Si in Fd-3m, cleavage fracture on a (100) plane decorated with P_Si substitutional defects, 1.69 P atoms/nm² (1 per 4 primitive surface cells), charge-neutral supercell, cleaved between atomic layers 1.36 Å apart, P on the relaxed cleavage surface / r2SCAN / Bader charge on P: -1.24 e / closest P-Si contact: 2.297 Å / P height above the topmost host atom: -0.09 Å / local magnetic moment on P: 0.01 Bohr magnetons
NH2 adsorbed on θ-TaN(0001) whose next N layer is fully replaced by NH, molecular adsorbate, areal density 1.12 nm⁻² / RPA@PBEsol//r2SCAN+rVV10 (remark: not checked against measurements; an idealized termination; at best metastable, as a reacted form is lower in r2SCAN+rVV10; a bond of the surface opens) / adsorption energy, defined as E(adsorbate/surface) − E(surface) − E(free adsorbate): -0.90 eV
fluorite CaF2, Si substituting for Ca (Si_{Ca}) / HSE06 (remark: the host's gap may be too narrow) / ε(2+/0) − Ev: 6.32 eV / Ec − ε(2+/0): 3.12 eV / ε(0/−) − Ev: 7.89 eV / Ec − ε(0/−): 1.56 eV
TiSi2 in Fddd, random substitution of titanium by silicon, 19% of Ti sites, equivalent to 6.2 per 100 total lattice sites / PBEsol (remark: many defects may have changed form on relaxing) / d_min(Ti–Ti): 3.01 Å / shortest Ti–Si distance: 2.46 Å / d_min(Si–Si): 2.33 Å
gas-phase abstraction Pt(MeCp)(CH3)3 + CH3 → Pt(MeCp)(CH2)(CH3)2 + CH4 / transition-state theory with Eckart tunneling on PW6B95-D3(BJ)//ωB97X-D3(BJ) (remark: not checked against measurements) / log10 rate constant (cm3 molecule-1 s-1, 100 °C, high-P limit): -18.0 / log10 rate constant (cm3 molecule-1 s-1, 200 °C, high-P limit): -17.2 / log10 rate constant (cm3 molecule-1 s-1, 300 °C, high-P limit): -16.6 / log10 rate constant (cm3 molecule-1 s-1, 400 °C, high-P limit): -16.2
MgCl2 bulk phase in R-3m, etch reaction MgCl2(s) + CH4(g) → MgCl(CH3)(g) + HCl(g) / ωB97M-V//r2SCAN+rVV10 (remark: only r2SCAN+rVV10 has a lab check's verdict) / overall reaction energy per removed atom: 4.87 eV
α-cristobalite SiO2(101) with 4.9 Q³ silanols/nm², C atom (in C8H18MoN2; bonded to N and 3 C; one of 2 alike) of the adsorbed product of the step O-Mo(NtBu)2(NMe2)* + H → O-Mo(NtBu)2* + HNMe2 (earlier: Mo(NtBu)2(NMe2)2 binds at O-H and loses NMe2 as HNMe2), at a coverage of 0.61/nm² / r2SCAN ΔSCF on r2SCAN+rVV10 geometries (remark: not checked against measurements; the product may have lower forms) / core-level C 1s binding-energy shift (relative to C bonded to N and 3 C in gaseous Mo(NtBu)2(NMe2)2): 0.14 eV / initial-state part of the C 1s shift (relative to C bonded to N and 3 C in gaseous Mo(NtBu)2(NMe2)2): 0.57 eV / final-state (screening) part of the C 1s shift (relative to C bonded to N and 3 C in gaseous Mo(NtBu)2(NMe2)2): -0.43 eV
TaCoB2 in Pnma, relaxed using the r2SCAN functional, b the shortest axis and c the longest / HSE06 / ballistic conductance per unit area across the (001) plane: 0.241 ×10¹⁵ S/m² / ballistic conductance per unit area across the (100) plane: 0.146 ×10¹⁵ S/m² / ballistic conductance per unit area across the (010) plane: 0.203 ×10¹⁵ S/m² / ballistic conductance per unit area across the (110) plane: 0.198 ×10¹⁵ S/m² / ballistic conductance per unit area across the (101) plane: 0.195 ×10¹⁵ S/m² / ballistic conductance per unit area across the (011) plane: 0.213 ×10¹⁵ S/m²
pseudomorphically strained In0.5Ga0.5As layer on InP(001), IF1 / HISS (remark: the alloy is an ordered stand-in; the same calculation in HSE06 missed its lab check) / valence band offset (VBM of In0.5Ga0.5As less that of InP): 0.50 eV
gaseous Ge(allyl)Cl3, name: (allyl)trichlorogermane / PBE0-D3(BJ)//ωB97X-D3(BJ) (remark: not checked against measurements) / ionization energy without geometry relaxation: 9.67 eV / adiabatic ionization potential: 9.12 eV / adiabatic electron affinity (EA_a): 1.40 eV / vertical detachment energy of the anion: 3.15 eV
amorphous indium gallium oxide with an atomic In:Ga ratio of 1:1, In atom (bonded to 5 O; 2.80 Å from the defect) at interstitial H (charge -1; as H on metal; nearest metals In at 1.8 Å, Ga at 2.7 Å, In at 2.8 Å, Ga at 2.9 Å and Ga at 3.1 Å) / r2SCAN (remark: such values missed their lab check, which had only other elements; a learned potential made the glass; usually not the lowest form at this charge) / QCC C_Q for In-115: 260 MHz / electric-field-gradient (EFG) asymmetry η: 0.84
decomposition of adsorbed Al(acac)I into adsorbed AlI and adsorbed acetylacetonate on RhAl(110) with Al/Rh termination, acac: acetylacetonate / harmonic transition-state theory on r2SCAN+rVV10//rev-vdW-DF2 (remark: the same calculation in rev-vdW-DF2 missed its lab check on barriers; a pose with a barely broken bond is lower) / decadic logarithm of the forward rate coefficient in s⁻¹ at 200 °C: -7.1 / decadic logarithm of the forward rate coefficient in s⁻¹ at 300 °C: -3.6 / decadic logarithm of the forward rate coefficient in s⁻¹ at 400 °C: -1.1
one Nb atom on free-standing monolayer h-BN with a single N vacancy / RPBE on r2SCAN+rVV10 geometries (remark: the same calculation in r2SCAN+rVV10 missed its lab check) / energy at the top of the pass-through barrier, relative to the atom far from the sheet: -0.72 eV / saddle-point energy for permeation through the sheet, relative to an adatom on the pristine sheet: -0.26 eV
Si–Br bond-breaking reaction in water between HF and the Si(SiH3)3–Br cluster model of halogen-etched Si, 1 further explicit water, etchant at 1 mol/L, associative path / LC-ωPBE-D3(BJ)/SMD//B3LYP-D4 (remark: this method missed its lab check; the change with temperature is unreliable; rough, as its top isn't a saddle) / decadic logarithm of the Eyring–Polanyi rate per bond in s⁻¹ at 80 °C with etchant at 1 mol dm⁻³: -2.4
clean (10-10) surface of GaN, reaction AlCl3(g) → AlCl2* + Cl* (dissociative adsorption; AlCl2 goes to the N atom and Cl to the Ga atom) at two top atoms that surface each other across a trough (bare Ga and bare N), in-plane supercell area 1.32 nm² / r2SCAN+rVV10 / ZPE shift of the forward reaction barrier, from the adsorbed state: -0.01 eV / ZPE correction to the transition state energy, referenced to the separated reactants: 0.03 eV / zero-point vibrational energy (ZPVE) correction to the adsorption energy of the reactant before it reacts: 0.04 eV / zero-point vibrational energy (ZPVE) correction to the reaction energy of the product relative to the separated reactants: 0.02 eV
gas-phase EI fragmentation pathway CF3NO + e⁻ → [CF3]⁺ + NO + 2e⁻, parent molecule: trifluoronitrosomethane / PBE0-D3(BJ)//ωB97X-D3(BJ) / thermodynamic threshold energy at 0 K: 10.65 eV
a free-standing (110) film of 2 cation layers cut from rutile (P42/mnm) GeO2, bare / HSE06 on r2SCAN+rVV10 geometries (remark: not checked against measurements) / surface formation energy (mean of both faces): 0.8 J m-2 / excess energy over the rutile-type (P42/mnm) bulk crystal: 456.7 meV per cation / absolute electrostatic potential energy difference between the vacuum regions on either side of the slab: 0.00 eV
β-Ta2N / r2SCAN+rVV10//rev-vdW-DF2 (remark: not checked against measurements) / harmonic formation enthalpy at 298 K relative to solid Ta and gaseous N2 at 1 bar: -1.080 eV atom⁻¹
AlBrCl2 adsorbate on Al3Ta(110), Al-terminated / rev-vdW-DF2 (remark: this method missed its lab check on binding energies) / ΔG_ads (harmonic approximation, 200 °C, 10 Pa): -1.03 eV / ΔG_ads (harmonic approximation, 300 °C, 10 Pa): -0.77 eV / ΔG_ads (harmonic approximation, 400 °C, 10 Pa): -0.51 eV
clean Ru(0001) surface, reaction C3H7O* → C3H6O + H* at a full inhibitor layer of isopropanol (bound by iPrOH → C3H7O* + ½ H2; 3.8 per nm²), in-plane cell area 1.57 nm² / RPBE//r2SCAN+rVV10 (remark: r2SCAN+rVV10 missed its lab check on layers' densities and losses) / E_rxn, adsorbed final state: -0.09 eV / ΔE_rxn (separated products): -0.56 eV / energy of desorption of the volatile product: -0.47 eV
trisilylamine adsorbed on bare W(110), molecular adsorbate, areal density 0.88 nm⁻² / r2SCAN+rVV10 (remark: this method missed its lab check; partly dissociated, with a bond stretched by over 18%; at best metastable, as a reacted form is lower in r2SCAN+rVV10) / adsorption energy, defined as E(adsorbate/surface) − E(surface) − E(free adsorbate): -6.92 eV
O vacancy in the near-interface region of crystalline monoclinic HfO2(001) on amorphous SiO2, 6.0 Å into the amorphous SiO2 from interface 1, total charge 0, reaction: Si-Si + H2O → Si-OH + H-Si / r2SCAN (remark: one path at one site in one model; may include a change elsewhere in the stack; only H's modes are counted; not checked against measurements) / forward-barrier shift from zero-point motion with hydrogen: -0.149 eV / zero-point energy of the transition state minus that of the reactant state, with deuterium: -0.106 eV / ZPVE correction to the reverse reaction barrier with H: -0.083 eV / ΔZPE of the reverse barrier with deuterium: -0.059 eV / zero-point energy correction to the reaction energy, with hydrogen: -0.066 eV / zero-point vibrational energy (ZPVE) correction to the energy of reaction, deuterium case: -0.047 eV
SiClCH3* → SiCH3* + Cl* on the Si-terminated TaSi2(10-12) surface / RPBE//rev-vdW-DF2 (remark: not checked against measurements) / reaction energy at infinite separation of the adsorbed species: -0.49 eV
glassy ZrF4, reaction Zr* + 4 F* + 2 Sn(acac)2(g) → Zr vacancy + ZrF2(acac)2(g) + 2 SnF(acac)(g) at a top Zr atom (originally bonded to 6 F), 1.39 nm² slab cell / HSE06-D3(BJ)//r2SCAN+rVV10 (remark: r2SCAN+rVV10 missed its lab check on which materials etch; one site of one small amorphous model) / overall reaction energy per removed atom: 1.85 eV